silicon-I, Au–Sb defect pair (Au_{Si}–Sb_{Si}), charge 0, spin 1, about C3v symmetry, nucleus: Au with 3 Si at 2.39 to 2.40 Å and 1 Sb at 2.62 Å, part of the defect and with the most spin by DD-PBE0 on HSE06 geometries (remark: transition-metal guests' couplings missed their lab check; the ground state is unsure; the orbital term is left out, and may be large) → isotropic HFCC of gold-197 -34.7 MHz, axial hyperfine constant b of the ¹⁹⁷Au nucleus (where A∥ = a + 2b) -10.0 MHz